First-principles data

amorphous InGaZnO4 of low density (5.53 g/cm³), In atom (bonded to 5 O; 3.72 Å from the defect) at interstitial H (charge -1; as H on metal; nearest metals In at 1.9 Å, In at 2.0 Å, In at 3.6 Å, In at 3.7 Å and In at 3.7 Å)
functional: HSE06 on r2SCAN geometries
remark: such values missed their lab check, which had only other elements; a learned potential made the glass; usually not the lowest form at this charge
quadrupole coupling C_Q of ¹¹⁵In: -293 MHz

zinc-blende SiGe, Ge_i defect, an ordered alloy, charge +1, spin 1/2, about Cs symmetry, nucleus: Si with 2 Si at 2.44 Å and 4 Ge at 2.47 to 2.62 Å, part of the defect and with the most spin
functional: DD-PBE0 on HSE06 geometries
remark: this charge is never the stable one
net spin on the atom (in its Voronoi cell): 0.275 electrons

bare NiAl(110), I atom (bonded to Ti, and to Ni of the surface; one of 2 alike) of intact adsorbed TiI4, coverage 1.08 per nm²
functional: RPBE ΔSCF on r2SCAN+rVV10 geometries
remark: its lab check passed, but had no case like this; at best metastable, as a reacted form is lower
core-level I 3d5/2 binding energy (from the Fermi level, calibrated to one measured line): 619.70 eV

NiSi in Pnma, structure type MnP, b < a < c, biaxial tension with ε_xx = ε_yy and σ_zz = 0, z ⊥ (100)
functional: r2SCAN
remark: not checked against measurements; not well converged with the k-mesh, so an early peak may not be real
ideal biaxial strength (first peak of the true stress): 12.9 GPa
engineering biaxial strain at the peak stress: 6.7 %
ratio of the ideal strength to the biaxial modulus: 0.043